| Crystal | Symmetry | System | Functional | Result |
|---|---|---|---|---|
| BN (boron nitride) | P$\bar{6}$m2 | ε$_{biax}$ = +0.8% in the (0001) plane | rev-vdW-DF2 | energy relative to the unstrained structure 3.632 meV/atom; ⟨σ$_∥$⟩ (tension positive) 8.380 GPa |
| Cl1 P1 Zn2 | P3m1 | ε$_{biax}$ = -0.75% in the (0001) plane | PBEsol+D3(BJ) | energy relative to the unstrained structure 1.239 meV/atom; ⟨σ$_∥$⟩ (tension positive) -1.306 GPa |
| Ge15 Si1 | Pm | -1.5% [010] uniaxial strain | DFT-PBEsol | energy relative to the unstrained structure 1.815 meV/atom; σ$_{uniaxial}$ (tensile > 0) -1.815 GPa |
| zinc blende copper monobromide | - | (111) in-plane biaxial strain of +2%, no out-of-plane cell relaxation | PET-MAD-S 1.6 (machine-learned potential) | energy relative to the unstrained structure 6.525 meV/atom; ⟨σ$_∥$⟩ (tension positive) 2.179 GPa |
| Ge4 Si1 Sn3 | P3m1 | ε$_{biax}$ = -1% in the (11$\bar{2}$0) plane | DFT-PBE | energy relative to the unstrained structure 0.751 meV/atom; ⟨σ$_∥$⟩ (tension positive) -0.621 GPa |
| Al1 In1 N2 | P3m1 | ε$_{biax}$ = +0.5% in the (0001) plane | MACE-MPA-0 (machine-learned potential) | energy relative to the unstrained structure 0.588 meV/atom; ⟨σ$_∥$⟩ (tension positive) 1.412 GPa |
| GeSnO4 | Cmmm | +3% uniaxial strain along [010] | rigid-ion Morse (force field) | energy relative to the unstrained structure 12.51 meV/atom; σ$_{uniaxial}$ (tensile > 0) 12.13 GPa |
| Ge3 Ni3 Pt1 Si1 | Pm | ε$_{biax}$ = -1% in the (001) plane | MACE-MPA-0 (machine-learned potential) | energy relative to the unstrained structure 1.776 meV/atom; ⟨σ$_∥$⟩ (tension positive) -2.039 GPa |